compound; symmetry; system; method; result
ε-Co; P4_132; -3.6% (001) biaxial strain, out-of-plane dimension fixed; MACE-MPA-0 (machine-learned potential); "ΔE vs. the undeformed cell 45.88 meV/atom; avg. in-plane stress (+ = tension) -20.24 GPa"
Ga2Al2B3As7; R3m; biaxially strained by +1.5% in the (0001) plane; r2SCAN; "ΔE vs. the undeformed cell 5.056 meV/atom; avg. in-plane stress (+ = tension) 2.799 GPa"
NaLi2Rh3S6; R-3; uniaxial strain ∥ [0001]: -0.8%; SevenNet-l3i5 (machine-learned potential); "ΔE vs. the undeformed cell 0.251 meV/atom; uniaxial stress (tension positive) -0.607 GPa"
LuBiO4; P2_1/c; uniaxial strain ∥ [001]: +0.5%; PBEsol; "ΔE vs. the undeformed cell 0.188 meV/atom; uniaxial stress (tension positive) 0.931 GPa"
RuBi4Br2; I4/m; +3% (110) biaxial strain, out-of-plane dimension fixed; PET-OMat-S+D3(BJ) (machine-learned potential); "ΔE vs. the undeformed cell 5.522 meV/atom; avg. in-plane stress (+ = tension) 0.766 GPa"
Ta7Ni; Im-3m; biaxially strained by +1.5% in the (110) plane; EAM (force field); "ΔE vs. the undeformed cell 6.286 meV/atom; avg. in-plane stress (+ = tension) 3.804 GPa"
zinc blende GaN; -; uniaxial strain ∥ [110]: -0.8%; GFN1-xTB (tight binding); "ΔE vs. the undeformed cell 0.373 meV/atom; uniaxial stress (tension positive) -1.165 GPa"
β-Sn; -; [110], [001] shear strain component = +2.25%; PET-OMAD-S (machine-learned potential); "ΔE vs. the undeformed cell 0.651 meV/atom; shear component of the stress tensor 0.365 GPa"